At the HSE06 ΔSCF on r2SCAN+rVV10 geometries level, a C atom (bonded to 3 H and C; one of 6 alike) of intact adsorbed 2,2,6,6-tetramethyl-3,5-heptanedione (enol) on hydroxyl-covered monoclinic HfO₂(-111) with OH densities of 2.3 nm⁻² (terminal) and 2.3 nm⁻² (bridging) (surface concentration Γ = 0.57 nm⁻²) (remark: its lab check passed, but had no case like this; at best metastable, as a reacted form is lower) shows a C 1s core-level binding energy (CLBE, from the surface's pre-adsorption vacuum level, aligned to one measured peak) of 290.16 eV.
At the r2SCAN ΔSCF on r2SCAN+rVV10 geometries level, a C atom (in C8H21N2Sn; bonded to 3 C and Sn) of the adsorbed product of the step O-H* + Sn(tBu)(NMe2)3 → O-Sn(tBu)(NMe2)2* + HNMe2 on hydroxylated α-cristobalite SiO₂(101) (single silanols, 4.9 OH/nm²) (surface concentration Γ = 0.61 nm⁻²) (remark: its lab check passed, but had no case like this; the product may have lower forms) shows a C 1s core-level binding energy (CLBE, from the surface's pre-adsorption vacuum level, aligned to one measured peak) of 290.75 eV.
At the r2SCAN ΔSCF on r2SCAN+rVV10 geometries level, a C atom (bonded to 2 H, O and C) of intact adsorbed EtOH on bare α-Al2O3(1-102) (coverage 0.82 per nm²) shows a C 1s core-level binding energy (CLBE, from the surface's pre-adsorption vacuum level, aligned to one measured peak) of 292.38 eV.
At the HSE06 ΔSCF on r2SCAN+rVV10 geometries level, a C atom (in C10H14InO4; bonded to O and 2 C; one of 4 alike) of the adsorbed product of the step O-H* + In(acac)3 → O-In(acac)2* + Hacac on hydroxyl-terminated wurtzite ZnO(0001) with bridging OH at a surface density of 5.6 nm⁻² (surface concentration Γ = 0.92 nm⁻²) (remark: its lab check passed, but had no case like this; the slab has an unscreened polarization field; the slab's own field lowers the top's lines by roughly 0.2 eV against the substrate's; the product may have lower forms; less sure, as electrons probably drifted into a level that the hole pulls down) shows a C 1s core-level binding energy (CLBE, from the surface's pre-adsorption vacuum level, aligned to one measured peak) of 290.82 eV.
At the r2SCAN ΔSCF on r2SCAN+rVV10 geometries level, a C atom (in C2H6Al; bonded to 3 H and Al; one of 2 alike) of the adsorbed product of the step AlMe3 → AlMe2* + Me* on bare TiN(100) (coverage 0.86 per nm²) (remark: its lab check passed, but had no case like this; the program warned about the relaxation's electronic state; the product may have lower forms) shows a C 1s binding energy (referenced to the Fermi level, calibrated to one measured line) of 284.24 eV.
At the RPBE ΔSCF on r2SCAN+rVV10 geometries level, a C atom (bonded to 3 H and C) of intact adsorbed EtCOOH on TaN(100) (cubic, clean, distorted) (surface concentration Γ = 0.65 nm⁻²) (remark: its lab check passed, but had no case like this; the thin slab distorts; the surface is metastable, as it has a lower form; the slab is probably too thin, so it may be 0.4 eV off; at best metastable, as a reacted form is lower) shows a C 1s binding energy (referenced to the Fermi level, calibrated to one measured line) of 285.82 eV.
According to PBEsol ΔSCF on r2SCAN+rVV10 geometries, a C atom (in C16H41HfN4, which has no bond to the surface; bonded to 2 H, N and C; C-N 1.50 Å, C-C 1.52 Å; one of 3 alike) of reacted Hf(NEt2)4 (turned into C16H41HfN4 (with H from the slab, with no bond to the surface)) on Ru(0001) with 1 ML of H in fcc sites (surface concentration Γ = 0.63 nm⁻²) (remark: its lab check passed, but had no case like this; other products may be lower; the hole is probably overscreened in this small cell) has a C 1s binding energy (referenced to the Fermi level, calibrated to one measured line) of 286.80 eV.
According to PBEsol ΔSCF on r2SCAN+rVV10 geometries, a C atom (in CH3; bonded to 3 H, and to Pt of the surface; one of 2 alike) of reacted AlMe3 (split into CH3Al (on Pt) and 2 × CH3 (on Pt)) on pristine Pt(111) (surface concentration Γ = 0.94 nm⁻²) (remark: its lab check passed, but had no case like this; other products may be lower) has a C 1s binding energy (referenced to the Fermi level, calibrated to one measured line) of 283.01 eV.